Q: What does r²SCAN+rVV10 give for NbBi2Sb (space group #2)?
A: The formation energy is -0.10 eV per atom.